Simulation summary

1. Mn at the (11-24)[1-100] symmetric tilt boundary in hexagonal close-packed Ru, 1.55 solutes per nm² of boundary: r2SCAN meta-GGA (remark: this method missed its lab check; the functionals disagree on the sign) segregation energy at the most favorable segregation site, referenced to the lowest-energy bulk Ru site (negative means segregation is favorable) -0.40 eV
2. C diffusion along the coincidence interface of Ru(0001) with N-terminated TiN(111), matched at 16:13 surface cells, rotated by 13.9°, TiN strained by 0.3% and 0.3%: RPBE (remark: the same calculation in r2SCAN missed its lab check; an idealized interface) E_segr vs the solute in its ground-state site in bulk Ru (<0 = bound) -0.28 eV